Simulation summary

r²SCAN+rVV10 predicts that a Mg atom (bonded to 7 C, and to As of the surface) of intact adsorbed MgCp2 on bare (110) face of GaAs (surface coverage 0.74 nm⁻²) (remark: partly dissociated, with a bond stretched by over 18%) has a smallest bonded Mg–C distance of 2.34 Å, a largest bond length d(Mg–C) of 2.47 Å, an adsorbate–substrate bond distance d(Mg–As) of 2.60 Å and a vertical offset Δz from the highest non-H atom of the pre-adsorption surface of 2.3 Å.